r2SCAN shifted to the HSE06 gap gives monoclinic Bi14O20(SO4) (space group No. 8) a direct optical absorption onset E_onset at 1 μm⁻¹ of 4.09 eV, a calculated absorption edge offset above E_g of 0.16 eV, a direct optical absorption onset E_onset at 10 μm⁻¹ of 4.34 eV, a direct optical absorption coefficient α at λ = 589 nm of 0.00 per μm and a photovoltaic efficiency limit of a 0.5 μm film from direct optical transitions of 0.0 %.
r2SCAN+rVV10 shifted to the HSE06 gap predicts that C14H13BrF4N2O (space group P-1) has a direct optical absorption onset E_onset at 1 μm⁻¹ of 4.34 eV, a calculated absorption edge offset above E_g of 0.26 eV, a direct optical absorption onset E_onset at 10 μm⁻¹ of 4.40 eV, a direct optical absorption coefficient α at λ = 589 nm of 0.00 per μm and a photovoltaic efficiency limit of a 0.5 μm film from direct optical transitions of 0.0 %.
r2SCAN shifted to the HSE06 gap gives monoclinic KNa2NiO2 (space group No. 14) a direct optical absorption onset E_onset at 1 μm⁻¹ of 3.30 eV, a calculated absorption edge offset above E_g of 0.18 eV, a direct optical absorption onset E_onset at 10 μm⁻¹ of 3.34 eV, a direct optical absorption coefficient α at λ = 589 nm of 0.00 per μm and a photovoltaic efficiency limit of a 0.5 μm film from direct optical transitions of 0.9 %.
r2SCAN+U shifted to the HSE06 gap predicts that tetragonal RbK2Mn2F7 (space group No. 139) has a direct optical absorption onset E_onset at 1 μm⁻¹ of 6.69 eV, a calculated absorption edge offset above E_g of 1.55 eV, a direct optical absorption onset E_onset at 10 μm⁻¹ of 7.72 eV, a direct optical absorption coefficient α at λ = 589 nm of 0.00 per μm and a photovoltaic efficiency limit of a 0.5 μm film from direct optical transitions of 0.0 %.
r2SCAN shifted to the HSE06 gap gives tetragonal KSr2Ta3O10 (space group No. 123) a direct optical absorption onset E_onset at 1 μm⁻¹ of 4.79 eV, a calculated absorption edge offset above E_g of 1.23 eV, a direct optical absorption onset E_onset at 10 μm⁻¹ of 5.66 eV, a direct optical absorption coefficient α at λ = 589 nm of 0.00 per μm and a photovoltaic efficiency limit of a 0.5 μm film from direct optical transitions of 0.0 %.
r2SCAN shifted to the HSE06 gap predicts that trigonal HgCdZnF6 (space group No. 163) has a direct optical absorption onset E_onset at 1 μm⁻¹ of 4.87 eV, a calculated absorption edge offset above E_g of 0.81 eV, a direct optical absorption onset E_onset at 10 μm⁻¹ of 5.96 eV, a direct optical absorption coefficient α at λ = 589 nm of 0.00 per μm and a photovoltaic efficiency limit of a 0.5 μm film from direct optical transitions of 0.0 %.
r2SCAN shifted to the HSE06 gap gives monoclinic Lu2Mo4O15 (space group No. 14) a direct optical absorption onset E_onset at 1 μm⁻¹ of 4.86 eV, a calculated absorption edge offset above E_g of 0.08 eV, a direct optical absorption onset E_onset at 10 μm⁻¹ of 4.97 eV, a direct optical absorption coefficient α at λ = 589 nm of 0.00 per μm and a photovoltaic efficiency limit of a 0.5 μm film from direct optical transitions of 0.0 %.
r2SCAN+rVV10 shifted to the HSE06 gap predicts that monoclinic C7H8ClNO (space group No. 14) has a direct optical absorption onset E_onset at 1 μm⁻¹ of 3.52 eV, a calculated absorption edge offset above E_g of 0.06 eV, a direct optical absorption onset E_onset at 10 μm⁻¹ of 3.70 eV, a direct optical absorption coefficient α at λ = 589 nm of 0.00 per μm and a photovoltaic efficiency limit of a 0.5 μm film from direct optical transitions of 1.2 %.
r2SCAN shifted to the HSE06 gap predicts that BaCaTaN3 (space group Cmcm) has a direct optical absorption onset E_onset at 1 μm⁻¹ of 3.04 eV, a calculated absorption edge offset above E_g of 0.09 eV, a direct optical absorption onset E_onset at 10 μm⁻¹ of 3.46 eV, a direct optical absorption coefficient α at λ = 589 nm of 0.00 per μm and a photovoltaic efficiency limit of a 0.5 μm film from direct optical transitions of 4.0 %.
r2SCAN shifted to the HSE06 gap predicts that SrAl2(SeO3)4 (space group P-1) has a direct optical absorption onset E_onset at 1 μm⁻¹ of 5.75 eV, a calculated absorption edge offset above E_g of 0.09 eV, a direct optical absorption onset E_onset at 10 μm⁻¹ of 5.90 eV, a direct optical absorption coefficient α at λ = 589 nm of 0.00 per μm and a photovoltaic efficiency limit of a 0.5 μm film from direct optical transitions of 0.0 %.
r2SCAN+rVV10 shifted to the HSE06 gap predicts that monoclinic C6H4IN3 (space group No. 14) has a direct optical absorption onset E_onset at 1 μm⁻¹ of 3.82 eV, a calculated absorption edge offset above E_g of 0.15 eV, a direct optical absorption onset E_onset at 10 μm⁻¹ of 3.95 eV, a direct optical absorption coefficient α at λ = 589 nm of 0.00 per μm and a photovoltaic efficiency limit of a 0.5 μm film from direct optical transitions of 0.2 %.
r2SCAN shifted to the HSE06 gap gives Na3ReF8 (space group I4/mmm) a direct optical absorption onset E_onset at 1 μm⁻¹ of 3.94 eV, a calculated absorption edge offset above E_g of 0.03 eV, a direct optical absorption onset E_onset at 10 μm⁻¹ of 6.51 eV, a direct optical absorption coefficient α at λ = 589 nm of 0.00 per μm and a photovoltaic efficiency limit of a 0.5 μm film from direct optical transitions of 0.0 %.